First-principles data

TaNiGa(10-10) (space group P-62m, #189), thickness t = 10.9 Å | HISS (remark: doubtful: it includes the strain energy of another functional's geometry) | surface energy per unit area 3.03 J/m2
Ta3WMo (space group C2/m), (010) surface, 6.8 Å film | EAM (force field) | surface energy per unit area 2.14 J/m2